Calculated properties

KLiAgVTe4 (I-4) by DFT-HSE06 => V/N 33.2 Å^3/atom